{"compound": "PH3 adsorbed on a bare NiSi(010) slab, Pnma convention with the shortest lattice constant along b", "system": "coverage 0.89 per nm², intact", "method": "vdW-DF2", "remark": "the thin slab distorts; the surface is metastable, as it has a lower form; at best metastable, as a reacted form is lower in r2SCAN+rVV10", "shortest bond from adsorbate P to surface Ni [Å]": 2.29}
{"compound": "P2 on Al/Ni-terminated NiAl(110)", "method": "rev-vdW-DF2", "remark": "some starts fell apart, so it may be short-lived", "shortest P–Ni bond length between adsorbate and surface [Å]": 2.21, "shortest P–Al bond length between adsorbate and surface [Å]": 2.46, "intra-adsorbate P–P bond length [Å]": 2.21}
{"compound": "surface-bound PF on silicon-terminated NiSi2(111)", "method": "rev-vdW-DF2", "shortest P–Ni bond length between adsorbate and surface [Å]": 2.35, "shortest P–Si bond length between adsorbate and surface [Å]": 2.38, "internal F-P bond length of the adsorbate [Å]": 1.63}
{"compound": "atomic P adsorbed on Ni-terminated δ-Ni2Si(100) (axes b < a < c)", "method": "rev-vdW-DF2", "remark": "the surface itself rearranges", "shortest P–Ni bond length between adsorbate and surface [Å]": 2.30, "shortest P–Si bond length between adsorbate and surface [Å]": 2.32}